Computed values

formula & symmetry & case & method & defect's formation energy in mid-gap, under the growth that favours it [eV] \\
\hline
BaIn2Se4 & Fddd & Cr on In's site & the study of a defect (r2SCAN+rVV10, against HSE06's band edges) & 0.95 \\